Calculated properties

Al$_2$O$_3$ (amorphous, 7.2 surface F per nm²), F atom (bonded to Al of the surface) of intact adsorbed NF3, coverage = 0.90/nm2
functional: r²SCAN on r²SCAN+rVV10 geometries
remark: one small patch, and a learned potential made the glass; the surface is metastable, as it has a lower form; partly dissociated, with a bond stretched by over 18%; at best metastable, as a reacted form is lower; less sure, as electrons probably drifted into a level that the hole pulls down
Bader charge of F (with the core hole, counting its charge): 0.04 e
adsorbate's gain of Bader electrons with the core hole (which overstates the charge transfer): 0.38

hydroxylated m-HfO$_2$($\bar{1}$11) with terminal and bridging OH coverages of 2.3 and 2.3 nm⁻², F atom (bonded to C; one of 3 alike) of intact adsorbed CF4, coverage = 0.76/nm2
functional: r²SCAN on r²SCAN+rVV10 geometries
Bader charge of F (ground state): -0.65 e
Bader charge of F (with the core hole, counting its charge): 0.08 e
adsorbate's gain of Bader electrons with the core hole (which overstates the charge transfer): 0.05
range of the initial-state F 1s shifts over the like atoms (highest less lowest): 0.10 eV

alpha-quartz SiO$_2$, F–H complex (F$_\text{i}$–H$_\text{i}$), charge 0, atom: F with 1 Si at 1.62 Å, part of the defect
functional: r2SCAN
Bader charge of F (ground state): -0.87 e